First-principles data

formula & case & theory & remark & decadic logarithm of the uptake rate ratio r(Ru(0001))/r(SiO₂) at 250 °C & decadic logarithm of the uptake rate ratio r(Ru(0001))/r(SiO₂) at 400 °C & decadic logarithm of the uptake rate ratio r(Ru(0001))/r(SiO₂) at 550 °C \\
\hline
bare Ru(0001) versus amorphous SiO2 with 4.1 OH per nm² & initial uptake of MoCl5 after the inhibitor trimethoxy(propyl)silane (100 Pa; a layer with a one-molecule gap in each cell wherever it stays), precursor at 10 Pa & transition-state theory on optB88-vdW//r²SCAN+rVV10 (no better than guessing on published processes) & r2SCAN+rVV10 missed its lab check on sticking probabilities; first steps on ideal surfaces, not a film's selectivity; one patch of a glass that a learned potential made; the slab has a lower form; this approach missed its lab check on selectivity; uptake on Ru(0001) may be too high; uptake on SiO2 may be too low & 2.3 & 2.9 & 1.0 \\